Crystal & Space group & Case & Theory & Remark & Substitution energy [eV] \\
\hline
MoTa$_{2}$ & P4/nmm & substitutional W on the Mo site, 1/8 substitution & SevenNet-0 (machine-learned potential) & - & 0.09 \\
V$_{2}$Ta$_{2}$C$_{3}$ & P$\bar{1}$ & substitutional Nb on the Ta site, 1/10 substitution & DFT-HSE06 & - & 0.06 \\
Ga$_{8}$Ag$_{3}$Y$_{3}$ & C2/m & substitutional Zr on the Y site (17-fold site), 1/6 substitution & DFT (LDA) & doubtful: it includes the strain energy of another functional's geometry & 1.16 \\
LiNiH3 & Pm-3m & O substituting for H, 1 in 24 & DFT (LDA) & doubtful: it includes the strain energy of another functional's geometry & -1.67 \\
Fr2CdTe2 & Ibam & Cu substituting for Cd, 1 in 6 & DFT-HSE06 & - & 1.66 \\
AlCuSTe & I2$_{1}$2$_{1}$2$_{1}$ & substitutional As on the S site, 1/8 substitution & DFT-HSE06 & doubtful: it includes the strain energy of another functional's geometry & 2.02 \\
V2GaC & P63/mmc & Si substituting for Ga, 1 in 8 & DFT-r2SCAN & - & 0.02 \\
Ta$_{4}$SrO$_{11}$ & P6$_{3}$22 & substitutional Mn on the Ta site (site 2 of 2), 1/8 substitution & TPSS & doubtful: it includes the strain energy of another functional's geometry & 6.34 \\
Sr2LaInTe4 & P2/m & Sb substituting for Te (next to 2 In, 1 La and 3 Sr), 1 in 16 & PET-OMat-S (machine-learned potential) & - & 1.61 \\
TiS & P$\bar{6}$m2 & substitutional I on the S site, 1/27 substitution & DFT-HSE06 & - & 4.15 \\
ordered Mg$_{0.25}$Hg$_{0.75}$Se & P$\bar{4}$3m & substitutional I on the Se site, 1/16 substitution & vdW-DF3-opt2 & doubtful: it includes the strain energy of another functional's geometry & -0.14 \\
Al$_{5}$Ni$_{2}$Zr & I4/mmm & substitutional Hf on the Zr site, 1/5 substitution & DFT-HSE06 & - & 0.45 \\
TiWSiC$_{3}$ & P3m1 & substitutional Ge on the C site (next to 1 Ti and 3 W), 1/12 substitution & DFT-r2SCAN & - & 1.64 \\
Co$_{3}$Ru$_{3}$WTi & P$\bar{4}$m2 & substitutional Zr on the Ti site, 1/4 substitution & OFR2 & doubtful: it includes the strain energy of another functional's geometry & 0.39 \\
Al$_{16}$Rh$_{7}$Ti$_{6}$ & Fm$\bar{3}$m & substitutional Co on the Rh site (site 1 of 2), 1/7 substitution & DFT-PBEsol & - & 0.94 \\
Al$_{2}$GaIn$_{3}$As$_{6}$ & Pm & substitutional Zn on the Al site (site 2 of 2), 1/4 substitution & PBEsol+D3 & doubtful: it includes the strain energy of another functional's geometry & 0.93 \\
AgBSe2 & - & Ga substituting for B in a sheet, 1 in 8 & DFT-HSE06 & - & -1.04 \\
chalcopyrite ZnSiAs$_{2}$ & I$\bar{4}$2d & substitutional Bi on the As site, 1/16 substitution & PET-OMAD-S (machine-learned potential) & - & 1.24 \\
AlAg$_{2}$ & P4/nmm & substitutional In on the Ag site (next to 12 Ag), 1/16 substitution & DFT-PBEsol & - & -0.30 \\
InSbSnS & R3m & Hg substituting for In, 1 in 8 & DFT-PBEsol & doubtful & 0.77 \\
Ti$_{3}$Hf$_{2}$C$_{4}$ & C2/m & substitutional B on the C site (next to 1 Hf and 5 Ti), 1/12 substitution & DFT-HSE06 & - & 1.23 \\
LaNbO4 & I41/a & Ge substituting for Nb, 1 in 8 & DFT-PBEsol & - & 5.84 \\
CsCl-type RuTi & - & substitutional As on the Ru site, 1/16 substitution & DFT-r2SCAN & - & 1.55 \\
KSe & P-62m & Rb substituting for K (site 1 of 2), 1 in 18 & DFT-r2SCAN & - & 0.08 \\